Computed values

1. CaCu2Sc2O6 (space group I4/mmm): r2SCAN+U formation enthalpy -2.39 eV/atom